crystal; symmetry; method; energy of formation [eV/atom]
rhombohedral Zn7Ni8SnO16; R-3m, no. 166; r2SCAN+U; -1.31
orthorhombic NbSn; Pnma, no. 62; r2SCAN; 0.06
cubic HoZrPt6; Fm-3m, no. 225; r2SCAN; -1.14
orthorhombic ScPd3Au2; Cmmm, no. 65; r2SCAN; -0.65
tetragonal KAu2Bi4; P4_2/mnm, no. 136; r2SCAN+rVV10; -0.12
tetragonal Cu4Hg8PtGa3S16; I-4, no. 82; r2SCAN; -0.37
NbH; Cmme; r2SCAN; -0.21
orthorhombic Y3GeN; Cmcm, no. 63; r2SCAN; -1.20
Zr15MoO32; P1; r2SCAN; -3.61
NiMnP2O7; C2; r2SCAN+U; -2.28
Ca4Zr4Ge7O24(CO4); P1; r2SCAN; -2.61
tetragonal MgHgCd2Te4; I-42m, no. 121; r2SCAN+rVV10; -0.55